{"compound": "orthorhombic CaMn2F6", "space_group": "No. 60", "method": "r2SCAN+DMFT at 600 K", "magnetic ions' share of the states at the poorer edge of the gap by DMFT, taken as 0 if there is no gap or a wide band sets it [%]": 0.00}
{"compound": "orthorhombic MoSbO4", "space_group": "No. 33", "method": "r2SCAN+rVV10", "remark": "the magnetic order is undecided", "largest atomic moment [μB]": 0.52, "magnetisation [T]": 0.15, "size of the spin polarisation at Fermi level [%]": 89, "lead of parallel spins over the best other order [meV per magnetic atom]": 3}
{"compound": "orthorhombic B2O3 (boron oxide)", "space_group": "No. 60", "system": "(120) surface", "method": "r²SCAN", "surface energy [J/m2]": 0.59, "observed": "B2O3 (phase not stated): mean surface energy = 0.096 J/m² (solid)"}
{"compound": "monoclinic CdZn2TeSe2", "space_group": "No. 9", "method": "HSE06", "calculated band gap [eV]": 1.94}
{"compound": "tetragonal PbWS4", "space_group": "No. 88", "method": "r2SCAN+rVV10", "shear modulus [GPa]": 12, "Young's modulus [GPa]": 32}
{"compound": "rhombohedral Mg4Sc3Ti5S16", "space_group": "No. 166", "system": "double counting: fixed, bands: r2scan, kelvin: 600", "method": "r2SCAN+DMFT at 600 K with a fixed double counting, paramagnetic", "paramagnet's gap by DMFT [eV]": 0.0, "paramagnet's largest lasting local moment along one axis by DMFT [μB]": 0.66, "largest instantaneous local moment along one axis by DMFT [μB]": 1.53}
{"compound": "Th2Fe3Si4", "space_group": "Cmcm", "system": "double counting: fixed, bands: pbesol, kelvin: 600", "method": "PBEsol+DMFT at 600 K with a fixed double counting", "magnetic ions' share of the states at the poorer edge of the gap by DMFT, taken as 0 if there is no gap or a wide band sets it [%]": 0.00}
{"compound": "monoclinic NbO2 (niobium dioxide)", "space_group": "No. 14", "method": "HSE06", "calculated least direct gap [eV]": 1.57}